Simulation summary

Q: What does HSE06 ΔSCF on r2SCAN+rVV10 geometries give for a surface Hf atom (bonded to 4 O and 2 F, and to F of the adsorbate; 1.1 Å below the adsorbate-free surface's top heavy atom) beside intact adsorbed CHF3 on F-terminated monoclinic HfO2(001) (7.6 bridging F/nm²) (at a coverage of 0.95/nm²) (remark: its lab check passed, but had no case like this; one of several forms of this termination; the surface is metastable, as it has a lower form; its calibration, in a metal, may not carry over; less sure for a transition metal in a compound)?
A: The binding energy E_b of the hafnium 4f7/2 level with respect to the vacuum level of the surface without adsorbates (calibrated to one measured line) is 22.83 eV.